Calculations on Li2ZrCl6 (R-3) with optB88-vdW yield a hole effective mass (harmonic mean over directions) of 1.266 m_0.